DFT results

Q: What does transition-state theory on HSE06-D3(BJ)//r2SCAN+rVV10 give for the reaction [C5H9O2]* + Hf(NMe2)4 → NMe2* + [C5H9O2]Hf(NMe2)3 (Hf(NMe2)4 = tetrakis(dimethylamido)hafnium) at a full inhibitor layer of pivalic acid (bound by tBuCOOH + OH* → C5H9O2* + H2O; 2.8 per nm²) on amorphous SiO2 with 4.1 OH/nm² (lateral cell area 1.45 nm², under 10 Pa of gas) (remark: not checked against measurements; an unconfirmed saddle; one patch of a glass that a learned potential made; the slab has a lower form; with estimated vibrations)?
A: The log10 of the net turnover frequency in s⁻¹ at 150 °C, neglecting competing reactions is -22.4, the log10 of the net turnover frequency in s⁻¹ at 250 °C, neglecting competing reactions is -19.6 and the log10 of the net turnover frequency in s⁻¹ at 350 °C, neglecting competing reactions is -17.6.